Computed values

DD-PBE0 on HSE06 geometries predicts that the (Si_Al–C_O) defect complex in alpha-aluminium oxide (charge +2, spin 1/2, about C1 symmetry, nucleus: Al with 6 O at 1.83 to 2.01 Å, 2.95 Å from the atom with the most spin) (remark: the isotropic part lacks core polarization) has a ²⁷Al Fermi contact coupling A_iso of 15.0 MHz and a ²⁷Al anisotropic hyperfine constant b (A∥ = a + 2b) of 1.61 MHz. r²SCAN on HSE06 geometries gives the (V_Al–Y_Al) defect complex in 2H-aluminium nitride (charge -2, spin 1/2, about Cs symmetry, nucleus: Al with 4 N at 1.86 to 1.92 Å, 1.86 Å from the atom with the most spin, mean of 2 alike) (remark: the isotropic part lacks core polarization) a ²⁷Al Fermi contact coupling A_iso of -28.4 MHz and a ²⁷Al anisotropic hyperfine constant b (A∥ = a + 2b) of 0.65 MHz.